{"compound": "α-AlF3(01-12) at the pentacoordinated surface site", "system": "reaction Al* + 3 F* + 2 NH3(g) → Al vacancy + AlF(NH2)2(g) + 2 HF(g) at a top Al atom (originally bonded to 5 F), 1.92 nm² supercell", "method": "HSE06-D3(BJ)//r2SCAN+rVV10", "remark": "r2SCAN+rVV10 missed its lab check on which materials etch", "energy of the overall reaction per atom removed [eV]": 6.99}
{"compound": "(0001) surface of fluorinated α-Al2O3, 15.3 F atoms/nm²", "system": "reaction Al* + 3 F* + H2(g) → Al vacancy + AlHF2(g) + HF(g) at a top Al atom (originally bonded to 3 O and 3 F), 1.37 nm² supercell", "method": "rev-vdW-DF2//r2SCAN+rVV10", "remark": "r2SCAN+rVV10 missed its lab check on which materials etch", "energy of the overall reaction per atom removed [eV]": 5.52}
{"compound": "periodic bulk crystal of ZrF4", "space_group": "C2/c", "system": "etch reaction ZrF4(s) + 3 Hhfac(g) → ZrF(hfac)3(g) + 3 HF(g)", "method": "ωB97M-V//r2SCAN+rVV10", "remark": "only r2SCAN+rVV10 has a lab check's verdict", "energy of the overall reaction per atom removed [eV]": 1.98}